CaNaP [F-43m, #216] by r2SCAN+rVV10 => net magnetization 0.00 μB/atom
F18La5Y [Cm, #8] by DFT-r2SCAN => net magnetization 0.00 μB/atom